DFT results

1. monoclinic hafnium oxide, Zr_Hf–N_i center, charge +2, spin 1/2, about C1 symmetry, nucleus: O with 3 Hf at 2.08 to 2.26 Å and 1 Zr at 2.20 Å, 2.42 Å from the atom with the most spin: r2SCAN on HSE06 geometries quadrupole coupling eQVzz/h of ¹⁷O -1.12 MHz, net spin on the atom (in its Voronoi cell) 0.021 electrons